First-principles data

r2SCAN+rVV10 predicts that CoGa2VTe6 [P3m1] has a V/N of 26.5 Å³/atom. r2SCAN+rVV10 predicts that LaVS4 [P1] (remark: the magnetic order is undecided) has a maximum magnetic moment on an individual atom of 1.55 μB, a J_s of 0.02 T and a spin polarization ratio at the Fermi energy (absolute value) of 6 %. DFT-PBEsol gives a dilute Mn solute in FeAl2B2 [P4/mbm] a ΔH_sol(Mn on Fe site) of -0.73 eV, a ΔH_sol(Mn on Fe site) at saturation of 0.69 eV and a relaxation volume of Mn on the Fe site of 0.9 Å3. DFT-r2SCAN gives Gd2RuO5 [C2] a maximum magnetic moment on an individual atom of 6.83 μB and a J_s of 0.00 T.